## ordered Bi2Se0.5Te2.5 [R-3m], uniaxial [1-100] strain of -0.8%
r2SCAN+rVV10 results
minimum optical phonon frequency ω_min at the Γ point (imaginary modes negative): 14.93 1/cm